Simulation summary

Within r2SCAN on r2SCAN+rVV10 geometries, intact adsorbed GaCl3 on Ru(0001)-(2×2) with 0.25 ML of O in hcp sites (adsorbed at an areal density of 0.99/nm²) (remark: at best metastable, as a reacted form is lower) is found to have a work function with the adsorbate of 5.74 eV.

Within r2SCAN on r2SCAN+rVV10 geometries, intact adsorbed MoOCl4 on bare Rh(111) (coverage 1.01 per nm²) (remark: at best metastable, as a reacted form is lower) is found to have a work function with the adsorbate of 5.47 eV.

Within r2SCAN on r2SCAN+rVV10 geometries, the adsorbed product of the step InMe3 → InMe2* + Me* on clean TiN(100) (adsorbed at an areal density of 0.86/nm²) (remark: the product may have lower forms) is found to have a work function with the adsorbate of 3.57 eV.

Intact adsorbed SiMe3F on p(2×2)-O/Ir(111) (0.25 ML, fcc hollow) (adsorbed at an areal density of 0.98/nm²) was studied in r2SCAN on r2SCAN+rVV10 geometries, where its work function with the adsorbate equals 4.75 eV.

Reacted N2O (split into N2 (on Cu) and O (on Cu)) on bare Cu(100) (coverage 0.99 per nm²) was studied in r2SCAN on r2SCAN+rVV10 geometries (remark: other products may be lower), where its work function with the adsorbate equals 4.54 eV.